Computed values

The (100) surface plane of monoclinic Ru₂Mg₃Y₄ (P2/m) (terminated by a half layer of Mg, with Y beneath) was studied in r²SCAN, where its work function equals 2.75 eV. Within r²SCAN, the (110) surface plane of tetragonal Mo₂Si (I4/mcm) (terminated by a half layer of Mo, with 2 Mo beneath) is found to have a work function of 4.37 eV. Within r²SCAN, the (110) surface of Zr6Ru7Al16 (Fm-3m) (ending in half a plane of Al over 2 Zr) is found to have a work function of 4.26 eV. Within r²SCAN, the (110) surface of α-Sn (Fd-3m) (ending in half a plane of Sn over Sn) is found to have a work function of 3.77 eV. In the lab, Sn (phase not stated) shows a work function of 4.42 eV (relatively uncertain value, contact potential difference). The (001) surface plane of orthorhombic Ta₄ScB₆ (Cmmm) (ScTa₂B₂-terminated, with Ta₂B₄ beneath) was studied in r²SCAN, where its work function equals 4.22 eV. The (110) surface plane of antiperovskite SnFe₃C (terminated by a half layer of Fe, with FeSnC beneath) was studied in r²SCAN, where its work function equals 4.30 eV. Within r²SCAN, the (110) surface of SrLaPd4 (F-43m) (ending in 2 Pd over SrLaPd2) is found to have a work function of 3.30 eV. Within r²SCAN, the (101) surface plane of tetragonal ZnIr₂B₂ (I4/mmm) (terminated by a half layer of Zn, with B beneath) is found to have a work function of 4.72 eV. The (100) surface plane of monoclinic Sn₃Se₄ (C2/m) (terminated by 2 Se, with Sn beneath) was studied in r2SCAN+rVV10, where its work function equals 5.28 eV. Within r²SCAN, the (010) surface plane of orthorhombic In₉Ni₄Y₁₁ (Cmmm) (terminated by a half layer of In, with 2 In beneath) is found to have a work function of 4.17 eV. The (001) surface of Nb2S (P4/nmm) (ending in S over Nb) was studied in r2SCAN+rVV10, where its work function equals 4.17 eV. The (100) surface of Sr2Pt3AuGa4 (P-4m2) (ending in SrPtAuGa2 over SrPt2Ga2) was studied in r²SCAN, where its work function equals 3.82 eV.